DFT results

| Formula | System | Method | Remark | Result |
|---|---|---|---|---|
| reaction AlH(EtCp)* → Al(EtCp)* + H* on Al/Ir-terminated IrAl(110) | - | harmonic transition-state theory on optB88-vdW//rev-vdW-DF2 | the same calculation in rev-vdW-DF2 missed its lab check on barriers; an adsorbate's ring lies on the surface, and has nearly left its metal; DFT didn't follow the whole path | log10 of the forward rate constant in s⁻¹ (200 °C) 6.0; log10 of the forward rate constant in s⁻¹ (300 °C) 7.2; log10 of the forward rate constant in s⁻¹ (400 °C) 8.0 |
| Si3H8* → SiH3SiH2SiH2* + H* on Si-terminated PtSi(011) (b < a < c) with 5.1 F nm⁻² preadsorbed | periodic surface cell of 1.58 square nanometres | harmonic transition-state theory on optB88-vdW//rev-vdW-DF2 | the same calculation in rev-vdW-DF2 missed its lab check on clean surfaces' barriers; it may split as it lands | log10 of the forward rate constant in s⁻¹ (200 °C) 7.1; log10 of the forward rate constant in s⁻¹ (300 °C) 8.0; log10 of the forward rate constant in s⁻¹ (400 °C) 8.5 |
| the reaction CH2CCHC(CH)O* → CH2CCHCO* + CH* on Al/Ru-terminated RuAl(110) | - | harmonic transition-state theory on rev-vdW-DF2 | this method missed its lab check on barriers | log10 of the forward rate constant in s⁻¹ (200 °C) 8.3; log10 of the forward rate constant in s⁻¹ (300 °C) 9.2; log10 of the forward rate constant in s⁻¹ (400 °C) 9.8; log10 of the backward rate constant in s⁻¹ (300 °C, per site at unit coverages) 4.7 |
| Si2H6* → SiH3SiH2* + H* on Cl-precovered, Si-terminated tetragonal WSi2(112) (8.0 Cl/nm²) | periodic surface cell of 1.24 square nanometres | harmonic transition-state theory on RPBE//rev-vdW-DF2 | the surface itself rearranges; the layer has a lower arrangement that the search missed; the saddle has no imaginary mode on a rigid slab; may include a further rebuilding of the surface; the reactant is unbound in this method, so this means little | log10 of the forward rate constant in s⁻¹ (200 °C) -5.4; log10 of the forward rate constant in s⁻¹ (300 °C) -2.7; log10 of the forward rate constant in s⁻¹ (400 °C) -0.8 |
| reaction Mo((CH3)3CN)2(CH3NCH2)(N(CH3)2)* → Mo((CH3)3CN)2(N(CH3)2)* + CH3NCH2* on Mo/Si-terminated tetragonal MoSi2(110) | - | harmonic transition-state theory on r²SCAN+rVV10//rev-vdW-DF2 | the same calculation in rev-vdW-DF2 missed its lab check on barriers; the barrier may be too low, as DFT didn't follow the whole path | log10 of the forward rate constant in s⁻¹ (200 °C) 9.0; log10 of the forward rate constant in s⁻¹ (300 °C) 9.7; log10 of the forward rate constant in s⁻¹ (400 °C) 10.2; log10 of the backward rate constant in s⁻¹ (300 °C, per site at unit coverages) -4.8 |
| transfer of H from adsorbed Mo(N(CH3)2)4 to the surface, giving Mo(CH3NCH2)(N(CH3)2)3* and H*, on Mo(110) carrying 9.1 NH per nm² | periodic surface cell of 1.75 square nanometres | harmonic transition-state theory on rev-vdW-DF2 | this method missed its lab check on clean surfaces' barriers; the layer rearranges into a higher form than its reference, and a lower one may exist; the layer has a lower arrangement that the search missed; may be too fast, as any rise to the separated fragments isn't counted | log10 of the forward rate constant in s⁻¹ (200 °C) 9.1; log10 of the forward rate constant in s⁻¹ (300 °C) 9.7; log10 of the forward rate constant in s⁻¹ (400 °C) 10.2 |
| H transfer from adsorbed cyclo[CH2CH2CH2CHCHCH] to the Rh(100) surface to form adsorbed chd | chd: 1,3-cyclohexadiene | harmonic transition-state theory on optB88-vdW//rev-vdW-DF2 | the same calculation in rev-vdW-DF2 missed its lab check on barriers | log10 of the forward rate constant in s⁻¹ (200 °C) 9.7; log10 of the forward rate constant in s⁻¹ (300 °C) 10.2; log10 of the forward rate constant in s⁻¹ (400 °C) 10.6; log10 of the backward rate constant in s⁻¹ (300 °C, per site at unit coverages) 6.5 |
| reaction Co(CH2CHCH2)(CO)3* → Co(CH2CHCH2)(CO)2* + CO* on Si-terminated CoSi2(111) precovered with 5.4 CH3 per nm² | periodic surface cell of 1.49 square nanometres | harmonic transition-state theory on rev-vdW-DF2 | this method missed its lab check on clean surfaces' barriers; the surface itself rearranges; only an estimate, as no saddle converged; may be too fast, as any rise to the separated fragments isn't counted | log10 of the forward rate constant in s⁻¹ (200 °C) 2.1; log10 of the forward rate constant in s⁻¹ (300 °C) 4.0; log10 of the forward rate constant in s⁻¹ (400 °C) 5.4 |